## RuGe<sub>4</sub>P<sub>4</sub> (space group P1)
r2SCAN results
remark: signs depend on the cell's orientation
piezoelectric strain constant d21: -0.3 pC/N
piezoelectric strain constant d22: 0.9 pC/N
piezoelectric strain constant d23: 0.2 pC/N
piezoelectric strain constant d24: 0.0 pC/N
piezoelectric strain constant d25: 0.5 pC/N
piezoelectric strain constant d26: 0.9 pC/N

## LaMg<sub>3</sub>As<sub>3</sub> (space group R-3), at 300 K
r2SCAN+rVV10 results
lattice thermal conductivity κ<sub>L</sub> of an individual 100 nm crystallite along the a axis: 2.4 W/(m·K)
lattice thermal conductivity κ<sub>L</sub> of an individual 100 nm crystallite along the b axis: 2.4 W/(m·K)
intragrain lattice thermal conductivity along c for a grain size of 100 nm: 2.5 W/(m·K)

## ScAlSe₃ (space group Ama2, orthorhombic)
r2SCAN results
remark: signs depend on the cell's orientation
nonlinear optical coefficient d<sub>33</sub>: -13.7 pm/V
nonlinear optical coefficient d<sub>31</sub>: 9.92 pm/V
nonlinear optical coefficient d<sub>32</sub>: -0.31 pm/V

## copper tetraborate (space group Cmcm), at 300 K
r2SCAN results
frequency below which phonons contribute 50% of κ<sub>L</sub> in 100 nm grains: 178 1/cm
frequency below which phonons contribute 90% of κ<sub>L</sub> in 100 nm grains: 486 1/cm

## Dy<sub>3</sub>GaO<sub>6</sub> (space group Cmc2<sub>1</sub>), at 300 K
r2SCAN results
frequency at 50% cumulative lattice thermal conductivity: 53 1/cm
frequency at 90% cumulative lattice thermal conductivity: 138 1/cm

## YMgInS<sub>4</sub> (space group Imma), at 300 K
r2SCAN results
lattice thermal conductivity κ<sub>L</sub> of an individual 100 nm crystallite along the a axis: 3.2 W/(m·K)
lattice thermal conductivity κ<sub>L</sub> of an individual 100 nm crystallite along the b axis: 3.5 W/(m·K)
intragrain lattice thermal conductivity along c for a grain size of 100 nm: 2.7 W/(m·K)

## MoTeS (space group R3m)
r2SCAN results
refractive index for light polarized perpendicular to the c axis: 4.270
refractive index n<sub>c</sub> (E ∥ c): 2.777

## RbCuHfSe<sub>2</sub>S (space group Cmcm)
r2SCAN results
per-axis rms displacement of Rb atoms from equilibrium at 298 K: 0.134 Å
per-axis rms displacement of Cu atoms from equilibrium at 298 K: 0.121 Å
per-axis rms displacement of Hf atoms from equilibrium at 298 K: 0.098 Å
per-axis rms displacement of Se atoms from equilibrium at 298 K: 0.092 Å
per-axis rms displacement of S atoms from equilibrium at 298 K: 0.093 Å

## Na3RuO4 (space group C2/m)
r2SCAN results
RMS atomic displacement (Na, a axis, 298 K): 0.126 Å
u<sub>rms</sub>(Na) along b at 298 K: 0.106 Å
rms displacement of Na along c at 298 K: 0.125 Å
RMS atomic displacement (Ru, a axis, 298 K): 0.062 Å
u<sub>rms</sub>(Ru) along b at 298 K: 0.062 Å
rms displacement of Ru along c at 298 K: 0.067 Å

## CuHg<sub>2</sub>AlTe<sub>4</sub> (space group Pmn2<sub>1</sub>)
r2SCAN+rVV10 and r2SCAN results
maximum longitudinal piezoelectric modulus e: 0.11 C m⁻²
piezoelectric coefficient d<sub>33</sub> maximized over crystal orientation: 2.8 pC/N
maximum shear piezoelectric charge constant: 6.2 pC/N
hydrostatic piezoelectric strain coefficient (magnitude): 1.6 pC/N
max. longitudinal piezo voltage constant g: 19.3 mV m/N
largest squared thickness coupling factor: 0.1 %

## cubic Rb₂NaRhF₆ (space group Fm3̄m, cubic), at 300 K
r2SCAN results
median mean free path of heat carriers: 18 nm
v<sub>median</sub> of heat-carrying phonons: 2.1 km/s
median τ of heat-carrying phonons: 6.7 ps

## MgHfN<sub>2</sub> (space group Pnma)
r2SCAN results
phonon cut-off frequency ν<sub>max</sub>: 774 1/cm
frequency of the highest longitudinal optical (LO) mode at the Γ point: 774 1/cm
average phonon frequency ⟨ω⟩: 383 1/cm
equivalent Debye temperature for the first phonon frequency moment: 735 K
largest gap in the vibrational density of states (VDOS): 23 1/cm
zero-point energy correction: 71.2 meV/atom

## AgAsSe<sub>3</sub>F<sub>6</sub> (space group C2/m), negative charge carriers (e⁻)
HSE06+SOC results
300 K Seebeck coefficient when doped to 1e+18 carriers per cubic centimeter: -577 μV K⁻¹
300 K Seebeck coefficient when doped to 1e+19 carriers per cubic centimeter: -380 μV K⁻¹
300 K Seebeck coefficient when doped to 1e+20 carriers per cubic centimeter: -191 μV K⁻¹
300 K Seebeck coefficient when doped to 1e+21 carriers per cubic centimeter: -57 μV K⁻¹

## BaLaCuSe<sub>2</sub>S (space group Cmcm)
r2SCAN+rVV10 results
mean onsite force constant of the barium atoms: 65 N/m
mean onsite force constant of the lanthanum atoms: 136 N/m
mean onsite force constant of the copper atoms: 46 N/m
mean onsite force constant of the selenium atoms: 90 N/m
mean onsite force constant of the sulfur atoms: 98 N/m

## TaNSe (space group R-3m), at 600 K
r2SCAN+rVV10 results
frequency below which phonons contribute 50% of κ<sub>L</sub> in 100 nm grains: 93 1/cm
frequency below which phonons contribute 90% of κ<sub>L</sub> in 100 nm grains: 170 1/cm

## SrCuSb (space group P6<sub>3</sub>/mmc)
HSE06+SOC results
carrier concentration n = p in the undoped material at 300 K: 1.5e+17 cm⁻³
carrier concentration n = p in the undoped material at 600 K: 3.9e+18 cm⁻³
carrier concentration n = p in the undoped material at 900 K: 1.6e+19 cm⁻³

## NiCu3 (space group Pm-3m), at 600 K
r2SCAN results
median mean free path of heat carriers: 4.3 nm
v<sub>median</sub> of heat-carrying phonons: 2.6 km/s
median τ of heat-carrying phonons: 1.5 ps

## PbSn3Te4 (space group Pm-3m), electrons
HSE06+SOC results
(PF/τ)_max (300 K): 13 ×10¹⁰ W/(m K² s)
(PF/τ)_max (600 K): 53 ×10¹⁰ W/(m K² s)
(PF/τ)_max (900 K): 110 ×10¹⁰ W/(m K² s)

## Ba<sub>3</sub>YPtRuO<sub>9</sub> (space group C2/m)
r2SCAN and HSE06 results
frequency of the most intense IR-active phonon: 657 1/cm
integrated molar absorption coefficient of the strongest IR band: 2190 km/mol
IR intensity summed over all modes: 14313 km/mol
maximum polar-mode LO frequency ω<sub>LO</sub>: 768 1/cm

## chalcopyrite AgAlSe2 (space group I-42d)
r2SCAN results
hole polaron coupling constant α: 0.90
Frohlich parameter (electron): 0.40

## ordered Hf<sub>0.875</sub>Zr<sub>0.125</sub>O<sub>2</sub> (space group I-4m2), negative charge carriers (e⁻)
HSE06+SOC results
300 K Seebeck coefficient when doped to 1e+18 carriers per cubic centimeter: -575 μV K⁻¹
300 K Seebeck coefficient when doped to 1e+19 carriers per cubic centimeter: -378 μV K⁻¹
300 K Seebeck coefficient when doped to 1e+20 carriers per cubic centimeter: -192 μV K⁻¹
300 K Seebeck coefficient when doped to 1e+21 carriers per cubic centimeter: -70 μV K⁻¹

## Mn<sub>5</sub>Fe (space group Cmmm)
r2SCAN results
phonon cut-off frequency ν<sub>max</sub>: 283 1/cm
average phonon frequency ⟨ω⟩: 187 1/cm
equivalent Debye temperature for the first phonon frequency moment: 359 K
largest gap in the vibrational density of states (VDOS): 0 1/cm
zero-point energy correction: 34.8 meV/atom
specific heat capacity at constant volume c<sub>V</sub> (T = 298 K): 0.421 J g⁻¹ K⁻¹

## Ba3(AsO4)2 (space group R-3m)
r2SCAN results
rms displacement of Ba along c at 298 K: 0.081 Å
root mean square atomic displacement (Ba, ⊥ c, 298 K): 0.106 Å
rms displacement of As along c at 298 K: 0.074 Å
root mean square atomic displacement (As, ⊥ c, 298 K): 0.079 Å
rms displacement of O along c at 298 K: 0.103 Å
root mean square atomic displacement (O, ⊥ c, 298 K): 0.124 Å

## AgCuAl<sub>2</sub>Te<sub>4</sub> (space group I-42m)
r2SCAN+rVV10 and r2SCAN results
Froehlich coupling parameter of the electron polaron: 0.166
polaron binding energy for electrons: 5.6 meV
m*<sub>pol</sub> (electron): 0.15 mₑ
Fröhlich α (holes): 0.302
polaronic binding energy of a hole: 10 meV
polaronic hole mass: 0.50 mₑ